Calculated properties

With r2SCAN+rVV10, we obtain for I-42d ZnSnP2(100) on P-4m2 InGaP2(001) [zincblende (100)], fit 2 (remark: not checked against measurements) a valence offset (film less substrate) of 0.09 eV and a conduction offset (film less substrate) of 0.00 eV. Calculations on I-42d CdSnAs2(100) on I-42d ZnSnAs2(100), fit 3 with r2SCAN+rVV10 with HSE06 band edges (remark: not checked against measurements) yield a valence offset (film less substrate) of -0.02 eV and a conduction offset (film less substrate) of -0.47 eV. Calculations on Cmc21 Bi2SiO5(110) on P-43m Cu3TaS4(110) with r2SCAN+rVV10 with HSE06 band edges yield a valence offset (film less substrate) of -1.07 eV. Calculations on the Cu2CdGeTe4(001) [I-42m]/CuAlS2(110) [I-42d] interface with r2SCAN+rVV10 with HSE06 band edges yield a valence offset (film less substrate) of 1.05 eV and a conduction offset (film less substrate) of -1.56 eV. With r2SCAN+rVV10 with HSE06 band edges, we obtain for C2/m Al2O3(100) on P42/mnm MgF2(100) a valence offset (film less substrate) of 2.73 eV and a conduction offset (film less substrate) of -0.27 eV. Calculations on the BaSnF6(01-12) [R-3]/TeO2(100) [P41212] interface with r2SCAN+rVV10 with HSE06 band edges yield a valence offset (film less substrate) of -3.90 eV and a conduction offset (film less substrate) of -0.27 eV. With r2SCAN+rVV10 with HSE06 band edges, we obtain for the CdSe(11-20) [P63mc]/YTaO4(010) [P2/c] interface a valence offset (film less substrate) of 2.71 eV and a conduction offset (film less substrate) of -1.46 eV. Calculations on the CdZnTe2(100) [P-4m2] [zincblende (110)]/CuInTe2(110) [I-42d] interface with r2SCAN+rVV10 with HSE06 band edges yield a valence offset (film less substrate) of -0.39 eV and a conduction offset (film less substrate) of 0.31 eV. With r2SCAN+rVV10 with HSE06 band edges, we obtain for Fd-3m Ge(110) on Pmc21 ScAlN2(110) [wurtzite (10-10)] a valence offset (film less substrate) of 2.43 eV and a conduction offset (film less substrate) of -1.11 eV. With r2SCAN+rVV10 with HSE06 band edges, we obtain for the MgF2(110) [P42/mnm]/RbTmO2(0001) [R-3m] interface (remark: 4f levels left out) a valence offset (film less substrate) of -8.13 eV and a conduction offset (film less substrate) of -3.62 eV. With r2SCAN+rVV10, we obtain for the MgGeAs2(110) [I-42d]/AlAs(110) [F-43m] interface (remark: not checked against measurements) a valence offset (film less substrate) of 0.21 eV and a conduction offset (film less substrate) of -0.25 eV. With r2SCAN+rVV10 with HSE06 band edges, we obtain for the HfO2(001) [Pbca]/SiO2(001) [P41212] interface a valence offset (film less substrate) of 0.24 eV and a conduction offset (film less substrate) of -1.30 eV. With r2SCAN+rVV10 with HSE06 band edges, we obtain for the BaB2Se6(001) [Cmce]/RbNdS2(10-11) [R-3m] interface (remark: 4f levels left out) a valence offset (film less substrate) of -0.39 eV and a conduction offset (film less substrate) of -0.88 eV. With r2SCAN+rVV10 with HSE06 band edges, we obtain for Fm-3m Li2Se(111) on R-3m CaCN2(01-12) a valence offset (film less substrate) of 0.55 eV and a conduction offset (film less substrate) of -0.63 eV. With r2SCAN+rVV10 with HSE06 band edges, we obtain for the CaIn2P2(10-10) [P63/mmc]/LiAlSi(110) [F-43m] interface a valence offset (film less substrate) of -0.04 eV and a conduction offset (film less substrate) of 0.64 eV. With r2SCAN+rVV10 with dielectric-dependent hybrid r2SCAN band edges, we obtain for the InGaSb2(100) [P-4m2] [zincblende (110)]/CdSe(110) [F-43m] interface (remark: not checked against measurements) a valence offset (film less substrate) of 1.73 eV and a conduction offset (film less substrate) of 0.03 eV. Calculations on I-42d AgGaSe2(103) on I-42d AgAlSe2(103), fit 4 with r2SCAN+rVV10 (remark: not checked against measurements) yield a valence offset (film less substrate) of 0.24 eV and a conduction offset (film less substrate) of -0.72 eV. With r2SCAN+rVV10 with HSE06 band edges, we obtain for R3c BiAlO3(11-20) on P2/c YTaO4(001) a valence offset (film less substrate) of 0.45 eV. Calculations on the InGaN2(010) [Pmc21] [wurtzite (10-10)]/Ba3P2O8(0001) [R-3m] interface with r2SCAN+rVV10 with HSE06 band edges yield a valence offset (film less substrate) of 1.68 eV and a conduction offset (film less substrate) of -3.79 eV. Calculations on the AgAlTe2(110) [I-42d]/CdZnTe2(112) [P-4m2] [zincblende (110)] interface, fit 2 with DFT-HSE06 (remark: not checked against measurements) yield a valence offset (film less substrate) of -0.03 eV and a conduction offset (film less substrate) of 0.40 eV. Calculations on the WSe2(0001) [P63/mmc]/CaGa4O7(20-1) [C2/c] interface with r2SCAN+rVV10 with HSE06 band edges yield a valence offset (film less substrate) of 1.02 eV and a conduction offset (film less substrate) of -2.05 eV. With r2SCAN+rVV10 with HSE06 band edges, we obtain for the B6O(10-11) [R-3m]/Ba2TiSi2O8(100) [P4bm] interface a valence offset (film less substrate) of 3.17 eV and a conduction offset (film less substrate) of 0.11 eV. With r2SCAN+rVV10, we obtain for the AlAs(110) [F-43m]/AlP(110) [F-43m] interface a valence offset (film less substrate) of 0.64 eV. Calculations on the ZnGeAs2(110) [I-42d]/InGaP2(100) [P-4m2] [zincblende (110)] interface with r2SCAN+rVV10 with HSE06 band edges (remark: not checked against measurements) yield a valence offset (film less substrate) of 0.48 eV and a conduction offset (film less substrate) of -0.28 eV.